TiN (100), bare, reaction Ru(tmm)(CO)3 → Ru(tmm)(CO)2* + CO* (Ru(tmm)(CO)3 = tricarbonyl(trimethylenemethane)ruthenium) at a full inhibitor layer of ethanol (bound by EtOH → C2H5O* + ½ H2; 6.7 per nm²), cell footprint 1.78 nm² / r2SCAN+rVV10 / reacting Ru-C distance at the transition state: 3.09 Å / reacting C-Ti distance at the transition state: 4.22 Å
bare Ru(0001), reaction Ru(acac)2(CO)2 → Ru(acac)2(CO)* + CO* (Ru(acac)2(CO)2 = bis(acetylacetonato)dicarbonylruthenium) at a full inhibitor layer of (dimethylamino)trimethylsilane (bound by SiMe3(NMe2) → SiC5H14N* + ½ H2; 1.9 per nm²), 1.57 nm² cell / r2SCAN+rVV10 (remark: the inhibitors move aside, over an unknown barrier) / reacting Ru-C distance at the transition state (shorter of two): 2.11 Å / reacting Ru-C distance at the transition state (longer of two): 2.26 Å / reacting Ru-Ru distance at the transition state: 2.89 Å
clean copper (111) surface, reaction Ru(tmm)(CO)3 → Ru(tmm)(CO)2* + CO* (Ru(tmm)(CO)3 = tricarbonyl(trimethylenemethane)ruthenium) at a full inhibitor layer of acetylacetone (enol) (bound by Hacac → C5H7O2* + ½ H2; 2.7 per nm²), less one molecule per cell,, cell footprint 1.48 nm² / r2SCAN+rVV10 (remark: an unconfirmed saddle; the inhibitors move aside, over an unknown barrier) / reacting Ru-C distance at the transition state: 2.65 Å / reacting Ru-Cu distance at the transition state: 2.69 Å / reacting C-Cu distance at the transition state: 1.87 Å